Task: estimate the HSE06-D3(BJ)//r2SCAN+rVV10 with a CCSD(T) cluster correction result for the reaction Cl* + H* → HCl(g) (recombinative desorption) at two neighbouring rebonded atoms at a step's foot (Si-Cl and Ge-H) on otherwise Cl-terminated Si(001)-(2×1) with rebonded SB steps (4.73 nm² cell) (remark: r2SCAN+rVV10 missed its lab check on barriers; the saddle may be that of another motion).
Answer: energy barrier 2.47 eV and barrier for the back reaction of the adsorbed products 0.06 eV

Q: What does RPBE//r2SCAN+rVV10 give for the etch step (*Si)GeF3 + HCl(g) → *SiH + GeClF3(g) (HCl breaking the last Ge-Si back bond) on Si(111) with a monolayer of H (one on each outermost Si atom) (1.15 nm² cell) (remark: r2SCAN+rVV10 missed its lab check on barriers; a lower path may exist)?
A: The activation energy from the adsorbed state is 2.24 eV, the E(TS) − E(separated reactants) is 2.23 eV and the transition-state energy relative to the adsorbed products is 2.12 eV.

Task: estimate the r2SCAN+rVV10 result for the ligand transfer F* + SiCl2(CH3)2 → Cl* + SiFCl(CH3)2, which hands Cl to a top Al atom (originally bonded to 5 F) on alpha-AlF3 (01-12), 5-fold coordinated site (1.92 nm² cell) (remark: this method missed its lab check on barriers).
Answer: activation energy from the adsorbed state 0.32 eV, energy of the transition state relative to the isolated reactants -0.70 eV and ETS − E_products(ads) 0.50 eV

Task: estimate the optB88-vdW//r2SCAN+rVV10 result for the reaction O-H* + Hf(NO3)4 → O-Hf(NO3)3* + HNO3 on amorphous SiO2 with 4.1 OH per nm² (1.45 nm² cell) (remark: r2SCAN+rVV10 missed its lab check on barriers; one patch of a glass that a learned potential made; the slab has a lower form).
Answer: activation barrier from the adsorbed state 1.18 eV and apparent barrier (transition state vs. separated reactants) -0.52 eV

Q: What does optB88-vdW//r2SCAN+rVV10 give for the reaction MoF6 → MoF5* + F* (with one of the surface's O pulled off it and onto the Mo in the product's settled form) on OH-terminated amorphous HfO2 (6.7 OH nm⁻²) (1.19 nm² cell) (remark: r2SCAN+rVV10 missed its lab check on barriers; a higher saddle may lie on the way; includes a rearrangement of the surface; one patch of a glass that a learned potential made; other bonds change too)?
A: The activation barrier from the adsorbed state is 0.56 eV.

Task: estimate the ωB97M-V//r2SCAN+rVV10 result for the reaction Si2H5* → SiH* + SiH4(g) (elimination from an adsorbed fragment; the group's SiH3 leaves with one of its own H atoms) at the two atoms of one dimer (Ge-Si2H5 and Ge-H) on 2×1-reconstructed Ge(001), otherwise H-terminated (2.56 nm² cell) (remark: not checked against measurements).
Answer: ΔE‡ (from the start of the path) 1.79 eV, barrier for the back reaction of the adsorbed products 0.10 eV and overall barrier height, largest energy difference between any state and a later, higher one, counting desorption 2.01 eV

Q: What does RPBE//r2SCAN+rVV10 give for the etch step (*N)2(*NH)SiCl + HF(g) + HF(g) → (*N)2(*NH)SiF + HCl(g) + HF(g) (HF replacing Cl, with a second HF as the proton's relay) on Cl/NH-terminated β-Si3N4(0001) (6.0 Cl/nm², 6.0 NH/nm²) (1.50 nm² cell) (remark: r2SCAN+rVV10 missed its lab check on barriers)?
A: The activation energy from the adsorbed state is 1.97 eV, the E(TS) − E(separated reactants) is 1.82 eV and the transition-state energy relative to the adsorbed products is 2.61 eV.

Task: estimate the HSE06-D3(BJ)//r2SCAN+rVV10 result for the reaction Ru(PhEt)(Et-chd) → Ru(PhEt)* + Et-chd (Ru(PhEt)(Et-chd) = (1-ethyl-1,4-cyclohexadiene)(ethylbenzene)ruthenium) on OH-terminated amorphous Ta2O5 (4.7 OH nm⁻²) (1.27 nm² cell) (remark: r2SCAN+rVV10 missed its lab check on barriers; a lower path may exist; a structure isn't fully relaxed; one patch of a glass that a learned potential made; the saddle may be that of another motion; the slab has a lower form).
Answer: activation barrier from the adsorbed state 2.85 eV and apparent barrier (transition state vs. separated reactants) 1.15 eV

Q: What does HSE06-D3(BJ)//r2SCAN+rVV10 give for the reaction Hf(NMe2)4 → Hf(NMe2)3* + NMe2* (dissociative adsorption) on TiO2 (anatase, clean (101) surface) (1.16 nm² cell) (remark: r2SCAN+rVV10 missed its lab check on barriers; a higher saddle may lie on the way; a lower path may exist; crowded by its periodic images)?
A: The activation energy from the adsorbed state is 0.79 eV, the apparent activation energy (TS relative to the separated reactants) is -3.04 eV, the reverse activation energy is 0.06 eV and the max(Ej − Ei) over all states i and later states j of the reaction path is 0.79 eV.

Task: estimate the optB88-vdW//r2SCAN+rVV10 result for the reaction HfCp(NMe2)3 → C11H22HfN3* + H* (by C-H scission; HfCp(NMe2)3 = (cyclopentadienyl)tris(dimethylamido)hafnium) on Ru (0001), bare (1.01 nm² cell) (remark: r2SCAN+rVV10 missed its lab check on barriers; crowded by its periodic images).
Answer: activation barrier from the adsorbed state 0.47 eV and apparent barrier (transition state vs. separated reactants) -2.17 eV

Q: What does RPBE//r2SCAN+rVV10 give for the reaction SiMe2(NMe2)2 → C6H17N2Si* + H* (by C-H scission; SiMe2(NMe2)2 = bis(dimethylamino)dimethylsilane) on Co (0001), bare (0.84 nm² cell) (remark: r2SCAN+rVV10 missed its lab check on barriers; crowded by its periodic images)?
A: The activation barrier from the adsorbed state is 0.89 eV and the apparent barrier (transition state vs. separated reactants) is 1.94 eV.

Q: What does optB88-vdW//r2SCAN+rVV10 give for the reaction RuO4 → RuO3* + O* on bare tetragonal W2N(001), of the β-Mo2N type (1.46 nm² cell) (remark: r2SCAN+rVV10 missed its lab check on barriers; a higher saddle may lie on the way; its electronic state is in doubt; other bonds change too; the saddle may be that of another motion; the slab has a lower form)?
A: The activation barrier from the adsorbed state is 0.88 eV and the apparent barrier (transition state vs. separated reactants) is -9.37 eV.

Task: estimate the r2SCAN+rVV10 result for the reaction PH3(g) → PH2* + H* (dissociative adsorption; PH2 goes to the Si atom and H to the C atom) at an atom of a step's edge and a top atom bonded to it (bare C and bare Si) on 4H-SiC(0001) with single-bilayer steps and hydrogen passivation everywhere but the reaction site (2.62 nm² cell) (remark: this method missed its lab check on barriers).
Answer: activation energy from the adsorbed state 0.69 eV, apparent activation energy (TS relative to the separated reactants) -0.41 eV and reverse activation energy 2.77 eV

Task: estimate the RPBE//r2SCAN+rVV10 result for the reaction C6H6N* + H2 → aniline + H* at a full inhibitor layer of aniline (bound by aniline → C6H6N* + ½ H2; 4.5 per nm²) on clean (100)-oriented TiN surface (1.78 nm² cell) (remark: r2SCAN+rVV10 missed its lab check on layers' densities and losses).
Answer: activation barrier from the adsorbed state 0.51 eV, apparent barrier (transition state vs. separated reactants) 0.74 eV, adsorbed-product state energy with respect to the isolated reactants 0.42 eV, overall reaction energy, separated reactants to separated products 0.50 eV and by-product desorption energy 0.08 eV

Task: estimate the rev-vdW-DF2//r2SCAN+rVV10 result for the reaction O-H* + hexyne → O-(hexyne·H)* (hexyne = 3-hexyne) on Cu2O(100) with 5.6 bridging OH per nm² (a model of copper's native oxide) (1.43 nm² cell) (remark: r2SCAN+rVV10 missed its lab check on barriers; a lower path may exist).
Answer: activation barrier from the adsorbed state 1.33 eV and apparent barrier (transition state vs. separated reactants) 0.69 eV

Q: What does r2SCAN+rVV10 give for the etch step CH3Cl(g) → CH3 (on 1 O) + Cl (on 1 Ti) (CH3Cl breaking its C-Cl bond) on bare tetragonal SrTiO3(001), TiO2-ended (1.21 nm² cell) (remark: not checked against measurements)?
A: The activation energy from the adsorbed state is 1.31 eV, the energy of the transition state relative to the isolated reactants is 0.65 eV and the reverse activation energy is 2.13 eV.